* ordered MgS0.5Se0.25Te0.25 (space group P3m1): PBE formation energy per atom -1.2 eV/atom
* NbMoAs4 (space group Cm): PBE formation energy per atom -0.4 eV/atom
* GaB7N7P (space group Imm2): LDA formation energy per atom -0.4 eV/atom
* ordered GaSe0.75S0.25 (space group P3m1): PBE+D3(BJ) formation energy per atom -0.6 eV/atom
* ScInN2 (space group P3m1): PET-MAD-S 1.6 (machine-learned potential) formation energy per atom -1.0 eV/atom
* sodium europium aluminum phosphide (NaEu2AlP3) (space group C2/m): PBE+U formation energy per atom -0.9 eV/atom
* cobalt iridium silicide (Co3Ir2Si10) (space group R-3m): PBE (remark: doubtful: it includes the strain energy of another functional's geometry) formation energy per atom -0.5 eV/atom
* Mn3Cu3SbP2 (space group P-6): MACE-MPA-0 (machine-learned potential) (remark: not the ground state) formation energy per atom -0.1 eV/atom